D022 Pd3Nb | HSE06 (remark: not checked against measurements) | product ρλ of resistivity and mean free path (constant mean free path, along a): 12.6 ×10⁻¹⁶ Ω m² | product ρλ of resistivity and mean free path (constant mean free path, along c): 22.1 ×10⁻¹⁶ Ω m² | product ρλ of resistivity and mean free path (constant mean free path, averaged over directions): 14.7 ×10⁻¹⁶ Ω m²
tetragonal Mg (magnesium) in I4/mmm, no. 139 | r²SCAN (remark: not checked against measurements; in this method it relaxed into a higher symmetry; the lattice has imaginary phonons at 295 K in one or more functionals) | product ρλ of resistivity and mean free path (constant mean free path, along a): 8.15 ×10⁻¹⁶ Ω m² | product ρλ of resistivity and mean free path (constant mean free path, along c): 8.19 ×10⁻¹⁶ Ω m² | product ρλ of resistivity and mean free path (constant mean free path, averaged over directions): 8.16 ×10⁻¹⁶ Ω m²